Calculated properties

Q: What does r²SCAN give for Au2AgBa2 [P4/mbm]?
A: The ⟨V_Bader⟩(Ba) is 27.8 Å³, the ⟨V_Bader⟩(Ag) is 34.5 Å³ and the ⟨V_Bader⟩(Au) is 32.7 Å³.

Task: estimate the r2SCAN+rVV10 result for C12H8MnN4S2 [C2/c].
Answer: ⟨V_Bader⟩(Mn) 11.2 Å³, ⟨V_Bader⟩(C) 10.2 Å³, ⟨V_Bader⟩(N) 15.8 Å³, ⟨V_Bader⟩(H) 6.2 Å³ and ⟨V_Bader⟩(S) 31.9 Å³

Task: estimate the r²SCAN result for Rh3ZrY2 [P-3m1].
Answer: ⟨V_Bader⟩(Y) 14.2 Å³, ⟨V_Bader⟩(Zr) 14.3 Å³ and ⟨V_Bader⟩(Rh) 24.2 Å³

Task: estimate the r2SCAN+rVV10 result for C18H20N8O2Pd [P-1].
Answer: ⟨V_Bader⟩(Pd) 18.6 Å³, ⟨V_Bader⟩(C) 9.4 Å³, ⟨V_Bader⟩(O) 15.2 Å³, ⟨V_Bader⟩(N) 17.5 Å³ and ⟨V_Bader⟩(H) 5.0 Å³

Q: What does r²SCAN give for LaWN3 [P4mm]?
A: The ⟨V_Bader⟩(La) is 18.4 Å³, the ⟨V_Bader⟩(W) is 9.9 Å³ and the ⟨V_Bader⟩(N) is 13.0 Å³.

Task: estimate the r2SCAN+U result for La2MgNiO6 [R-3].
Answer: ⟨V_Bader⟩(La) 17.1 Å³, ⟨V_Bader⟩(Mg) 4.2 Å³, ⟨V_Bader⟩(Ni) 6.4 Å³ and ⟨V_Bader⟩(O) 11.5 Å³

Task: estimate the r²SCAN result for Sr2Au15Sb2 [R-3m].
Answer: ⟨V_Bader⟩(Sr) 18.4 Å³, ⟨V_Bader⟩(Au) 20.6 Å³ and ⟨V_Bader⟩(Sb) 24.0 Å³

Q: What does r²SCAN give for MnMo4SiB2 [I4/mcm]?
A: The ⟨V_Bader⟩(Mo) is 13.9 Å³, the ⟨V_Bader⟩(Mn) is 9.6 Å³, the ⟨V_Bader⟩(Si) is 14.0 Å³ and the ⟨V_Bader⟩(B) is 8.8 Å³.

Q: What does r2SCAN+rVV10 give for Rb2Cd5As4 [Cmcm]?
A: The ⟨V_Bader⟩(Rb) is 28.2 Å³, the ⟨V_Bader⟩(Cd) is 22.0 Å³ and the ⟨V_Bader⟩(As) is 31.9 Å³.

Q: What does r²SCAN give for aluminate sodalite Al6Ca4O12Te?
A: The ⟨V_Bader⟩(Ca) is 14.2 Å³, the ⟨V_Bader⟩(Al) is 3.5 Å³, the ⟨V_Bader⟩(O) is 19.8 Å³ and the ⟨V_Bader⟩(Te) is 69.2 Å³.

Q: What does r²SCAN give for chlorapatite (Ca5P3O12Cl) [P6_3/m]?
A: The ⟨V_Bader⟩(Ca) is 12.0 Å³, the ⟨V_Bader⟩(P) is 2.8 Å³, the ⟨V_Bader⟩(O) is 14.8 Å³ and the ⟨V_Bader⟩(Cl) is 26.7 Å³.

Q: What does r²SCAN give for Hf4C2BiSe [P-6m2]?
A: The ⟨V_Bader⟩(Hf) is 13.3 Å³, the ⟨V_Bader⟩(C) is 14.9 Å³, the ⟨V_Bader⟩(Bi) is 29.5 Å³ and the ⟨V_Bader⟩(Se) is 23.4 Å³.